Calculated properties

Compound, System, Theory, Remark, Result
hexagonal GaN, "Ge–Mn complex (Ge_Ga–Mn_Ga), energetically preferred configuration in each charge state", DD-r2SCAN, the pair may not be bound; not checked against measurements, "lowest principal elastic dipole moment at charge +2 and EF = Ev (positive sign: defect expands the lattice) -6.8 eV; middle principal elastic dipole moment at charge +2, Fermi level at VBM (sign convention: positive expands the crystal) -0.1 eV; elastic dipole tensor, max. principal value (q = +2, EF at VBM, > 0 for expansion) 6.5 eV"
O vacancy in the near-interface region of SiO₂ on strained Si₀.₇₅Ge₀.₂₅(110) (matched to Si), "a-SiO₂ side, 5.1 Å from interface 1, site with 2 Si nearest neighbors", HISS, one site in one model; the carrier is trapped on other atoms nearby; its rebonding leaves an atom further out short of a bond; the defect moves or rebonds away from this site; not converged with the cell's size; the same calculation in HSE06 missed its lab check, effective U for charge state +1 -1.23 eV
"CH₃OH* on N(CH₃)₂-precovered Mo(321), 3.6 N(CH₃)₂ nm⁻²", cell cross-section 1.11 nm^2, rev-vdW-DF2, this method missed its lab check on clean surfaces, adsorption energy (negative values indicate binding) -0.36 eV; change in E_ads with respect to the pristine surface (positive = less strongly bound) 0.67 eV
4H-SiC, "Ru at the C position (Ru_C), 4H, C(k) site, neutral charge state", r2SCAN + T-matrix, not checked against measurements, "first (lowest) phonon-scattering resonance frequency, from phase shifts, whether sharp or broad 2.4 THz"